Calculated properties

TaCo₂O₆ [P3̄1m, #162] by r²SCAN -> total magnetic moment per atom 0.11 Bohr magnetons per atom
Ru₄Ca₄Ba₈Sb₁₃ [P1̄, #2] by r²SCAN -> E_form -0.92 eV atom⁻¹